Calculated properties

With DFT (r2SCAN), we obtain for an O atom (bonded to 1 In, 1 Ga and 1 Zn; 3.93 Å from the defect) at an O vacancy holding one H (charge -1; as H on metal; the missing O was bonded to 3 In; nearest metals In at 1.9 Å, In at 2.0 Å, In at 2.2 Å, Zn at 3.0 Å and In at 3.1 Å) in amorphous InGaZnO4 (remark: such values missed their lab check; a learned potential made the glass; it may ionize in a larger cell; metals trap two of the electrons, and in HSE06 such forms are almost never as stable as charge +1) a quadrupole coupling C_Q of ¹⁷O of 3.82 MHz and a field-gradient asymmetry η of 0.86.